DFT results

When adsorbed BO on Rh(111) is calculated with optB88-vdW//rev-vdW-DF2 (remark: the same calculation in rev-vdW-DF2 missed its lab check), the formation energy referenced to gas-phase BH3, H2O and H2 is -2.11 eV.

When F on O's site in amorphous In-Ga oxide (In:Ga = 1:5) (at an O site originally bonded to Ga at 1.87 Å, Ga at 1.91 Å, Ga at 1.92 Å, Fermi level at the conduction band minimum, against ½F2 and ½O2) is calculated with HSE06 (relaxed in HSE06) (remark: a learned potential made the glass; not checked against measurements; one site in one model; includes a lasting rearrangement of the glass), the formation energy in charge state +1 is -0.49 eV and the formation energy in charge state -1 is 0.97 eV.

We ran rev-vdW-DF2 on Rh(Me-amd)(CO) adsorbed on Si-terminated MnP-type RhSi(011) (axes b < a < c) (Me-amd: N,N'-dimethylacetamidinate) (remark: this method missed its lab check) and found that its formation energy w.r.t. Rh(s) + CH4(g) + NH3(g) + H2O(g) + H2(g) is 3.93 eV.

We ran DFT-r2SCAN on amorphous gallium zinc oxide (Ga:Zn = 2:1 in atomic ratio) with interstitial chlorine (vs. ½Cl2, Fermi level set to the CB edge, relaxed site structure for q = -1: twofold-coordinated chloride, r(Cl–Ga) = 2.26 Å and r(Cl–Zn) = 2.55 Å) (remark: a learned potential made the glass; not checked against measurements; one site in one model; includes a lasting rearrangement of the glass) and found that its formation energy in charge state -1 is -0.48 eV.

We ran r2SCAN+rVV10//rev-vdW-DF2 on CH adsorbed on the Si-terminated NbSi2(10-12) surface (remark: the same calculation in rev-vdW-DF2 missed its lab check) and found that its formation energy relative to CH4(g) and H2(g) is 0.79 eV.

When atomic Al adsorbed on Al-terminated θ-CuAl2(001) precovered with 15.7 Al per nm² (cell cross-section 1.46 nm^2) is calculated with RPBE//rev-vdW-DF2 (remark: the same calculation in rev-vdW-DF2 missed its lab check on clean surfaces; the surface itself rearranges), the formation energy relative to Al(s) is 0.16 eV and the change in E_ads with respect to the pristine surface (positive = less strongly bound) is 0.12 eV.

We ran DD-PBE0 on N occupying the oxygen site in amorphous 2:1:3 In-Ga-Zn oxide (averaged across sites, E_F at the CBM, relative to half the N2 and half the O2 energies) (remark: a learned potential made the glass; not checked against measurements, and a related check on crystals missed; a single hole may be bound too weakly) and found that its formation energy in charge state 0 is 4.73 eV.

When adsorbed CH2CH on Mo(111) is calculated with optB88-vdW//rev-vdW-DF2 (remark: the same calculation in rev-vdW-DF2 missed its lab check), the formation energy relative to CH4(g) and H2(g) is 1.31 eV.

When Hf(N(CH3)2)2 adsorbed on Hf/N-terminated HfN(100) is calculated with optB88-vdW//rev-vdW-DF2 (remark: the same calculation in rev-vdW-DF2 missed its lab check; the program warned about an electronic state), the E_f (vs. Hf(s), CH4(g), NH3(g), H2(g)) is 0.92 eV.

When amorphous indium zinc oxide (1:1 In:Zn) with one O replaced by Cl (O site, original bond lengths 1.93 Å (Zn) and 2.11, 2.13, 2.62 Å (In), Fermi energy at the CBM, relative to ½Cl2 and ½O2) is calculated with DD-PBE0 (remark: a learned potential made the glass; not checked against measurements; one site in one model; in a larger cell the conduction band may take its electrons; includes a lasting rearrangement of the glass), the formation energy in charge state -1 is 2.70 eV.

When AlH(N(CH3)3) adsorbed on Al-terminated γ-TiAl(110) is calculated with r2SCAN+rVV10//rev-vdW-DF2 (remark: the same calculation in rev-vdW-DF2 missed its lab check; the slab's lower magnetic state isn't used), the E_f (vs. Al(s), CH4(g), NH3(g), H2(g)) is 1.46 eV.

We ran r2SCAN+rVV10//rev-vdW-DF2 on the oxygen adatom on the (0001) face of ruthenium with a pre-existing C5H5 adlayer of 1.9 rings per nm² (cell cross-section 1.59 nm^2) (remark: the same calculation in rev-vdW-DF2 missed its lab check on clean surfaces) and found that its formation energy relative to H2O(g) and H2(g) is -0.64 eV.

When Ir(CH3C(O)CC(CH3)O)(cod) adsorbed on Ir(111) (cod: 1,5-cyclooctadiene) is calculated with r2SCAN+rVV10//rev-vdW-DF2 (remark: the same calculation in rev-vdW-DF2 missed its lab check), the E_f (vs. Ir(s), CH4(g), H2O(g), H2(g)) is 12.17 eV.

When Ta(NH3)I on N-terminated ε-TaN(10-11) is calculated with RPBE//rev-vdW-DF2 (remark: the same calculation in rev-vdW-DF2 missed its lab check), the E_f (vs. Ta(s), HI(g), NH3(g), H2(g)) is -1.84 eV.

We ran optB88-vdW//rev-vdW-DF2 on SiHCl2 on Si-precovered (8.8 nm⁻²), Si-terminated C54-TiSi2(111) (cell cross-section 1.36 nm^2) (remark: the same calculation in rev-vdW-DF2 missed its lab check on clean surfaces) and found that its formation energy referenced to gas-phase HCl, SiH4 and H2 is -2.38 eV and its change in E_ads with respect to the pristine surface (positive = less strongly bound) is -0.04 eV.

When CH3N(CH3)CHC on the Al/Ni-terminated (110) surface of NiAl is calculated with RPBE//rev-vdW-DF2 (remark: the same calculation in rev-vdW-DF2 missed its lab check), the formation energy referenced to gas-phase CH4, NH3 and H2 is 5.90 eV.

We ran optB88-vdW//rev-vdW-DF2 on adsorbed CH3CH on Co(0001) (remark: the same calculation in rev-vdW-DF2 missed its lab check) and found that its formation energy relative to CH4(g) and H2(g) is 1.43 eV.

We ran optB88-vdW//rev-vdW-DF2 on SiC on the Al/Co-terminated (110) surface of CoAl (remark: the same calculation in rev-vdW-DF2 missed its lab check) and found that its formation energy referenced to gas-phase CH4, SiH4 and H2 is 1.61 eV.

We ran DD-PBE0 on the O-site Cl dopant in a-Ga2O3 (O site originally coordinated by three Ga at 1.86, 1.86 and 1.89 Å, Fermi level at the CBM, relative to ½Cl2 and ½O2) (remark: a learned potential made the glass; not checked against measurements; one site in one model; may include the glass's own relaxation; includes a lasting rearrangement of the glass) and found that its formation energy in charge state +1 is 4.24 eV and its formation energy in charge state -1 is 3.24 eV.

We ran DFT-r2SCAN on Cl on O's site in amorphous In-Ga oxide (In:Ga = 2:1) (mean over sites, Fermi level at the conduction band minimum, against ½Cl2 and ½O2) (remark: a learned potential made the glass; not checked against measurements; some sites trap no further electrons) and found that its formation energy in charge state +1 is 1.73 eV.

When MoBr/t-MoSi2(112) (Si-terminated) is calculated with r2SCAN+rVV10//rev-vdW-DF2 (remark: the same calculation in rev-vdW-DF2 missed its lab check), the formation energy referenced to solid Mo and gas-phase HBr and H2 is -1.74 eV.

When an interstitial H2O (molecular or as 2 OH) in amorphous InGaZnO4 quenched at 3 K/ps (at a site beside a void where it rests at charge 0 as two hydroxyls, with O bonded to Zn at 1.94 Å, Zn at 2.10 Å, In at 2.24 Å, and O bonded to Zn at 2.13 Å, In at 2.23 Å, In at 2.26 Å, Fermi level at the conduction band minimum, against water vapour) is calculated with DFT-r2SCAN (remark: a learned potential made the glass; not checked against measurements, and a related check on crystals missed; without dispersion; one site in one model), the formation energy in charge state 0 is -1.04 eV.

We ran DFT-HSE06 on near-interface V_O for SiO2 on the polar c-plane faces of 4H-SiC (3.1 Å into the amorphous SiO2 from interface 1, the Si face, (0001), of 4H-SiC against SiO2, at a site bonded to 2 Si, Fermi level at the VBM of 4H-SiC, against O2 molecules) (remark: one site in one model; not checked against measurements) and found that its defect formation energy in charge state +2 is 4.52 eV, its defect formation energy in charge state +1 is 5.68 eV and its defect formation energy in charge state 0 is 5.78 eV.

When SiHCl on the Ni/Si-terminated NiSi(010) surface (b < a < c setting) is calculated with r2SCAN+rVV10//rev-vdW-DF2 (remark: the same calculation in rev-vdW-DF2 missed its lab check), the formation energy referenced to gas-phase SiH4, HCl and H2 is -2.27 eV.

When N occupying the oxygen site in amorphous 2:2:1 In-Ga-Zn oxide (O site with Ga–O = 1.86 Å and In–O = 2.09, 2.23 Å before defect formation, E_F = E_CBM, chemical potentials from ½N2 and ½O2) is calculated with DFT-r2SCAN (remark: a learned potential made the glass; not checked against measurements, and a related check on crystals missed; one site in one model), the formation energy in charge state -1 is 3.94 eV.

When amorphous indium gallium oxide (In:Ga = 1:2 in atomic ratio) with interstitial oxygen (at a site where it rests at charge 0 as a peroxide ion, with O bonded to Ga at 2.00 Å, In at 2.27 Å, and O bonded to Ga at 1.91 Å, Ga at 2.02 Å, Fermi level at the conduction band minimum, against ½O2) is calculated with DFT-r2SCAN (remark: a learned potential made the glass; not checked against measurements, and a related check on crystals missed; one site in one model), the formation energy in charge state 0 is 1.22 eV and the formation energy in charge state -2 is -0.97 eV.

When interstitial molecular N2 in amorphous In-Ga-Zn-O with In:Ga:Zn of 1:4:1 (for E_F at the CB minimum and a reservoir of N2 gas, at the edge of a void where it settles at charge 0 as undissociated N2, one N having zero metal coordination and its partner attached to In at 2.48 Å) is calculated with DFT-r2SCAN (remark: a learned potential made the glass; not checked against measurements; without dispersion; one site in one model), the formation energy in charge state 0 is 1.36 eV.

We ran DD-PBE0 on interstitial molecular N2 in amorphous In-Ga-Zn-O with In:Ga:Zn of 1:3:2 (site next to a void, relaxing at q = 0 to an N2 molecule with no N–metal bonds, Fermi level at the CBM, referenced to gas-phase N2) (remark: a learned potential made the glass; not checked against measurements; without dispersion; one site in one model) and found that its formation energy in charge state 0 is 1.00 eV.

We ran DFT-r2SCAN on amorphous indium zinc oxide (In:Zn = 1:2 in atomic ratio) with interstitial oxygen (mean across sites, E_F at CBM, reservoir ½O2) (remark: a learned potential made the glass; not checked against measurements, and a related check on crystals missed) and found that its formation energy in charge state 0 is 0.61 eV and its formation energy in charge state -2 is -0.44 eV.

We ran optB88-vdW//rev-vdW-DF2 on NH2 adsorbed on Al/Sc-terminated Al3Sc(111) (remark: the same calculation in rev-vdW-DF2 missed its lab check) and found that its formation energy relative to NH3(g) and H2(g) is -1.10 eV.

We ran DFT-HSE06 on amorphous indium zinc oxide (5:1 In:Zn) with one O replaced by F (O site with Zn–O = 1.93 Å and In–O = 2.10, 2.14 Å before defect formation, E_F = E_CBM, chemical potentials from ½F2 and ½O2) (remark: a learned potential made the glass; not checked against measurements; one site in one model; the ion has left its site, so it's more like an interstitial near a neutral vacancy; includes a lasting rearrangement of the glass) and found that its formation energy in charge state -1 is 0.45 eV.

We ran rev-vdW-DF2 on atomic C adsorbed on Co/Si-terminated CoSi(100) precovered with 15.4 Si per nm² (1.17 nm² cell) (remark: this method missed its lab check on clean surfaces; the surface itself rearranges) and found that its formation energy relative to CH4(g) and H2(g) is 1.46 eV and its change in E_ads with respect to the pristine surface (positive = less strongly bound) is -1.10 eV.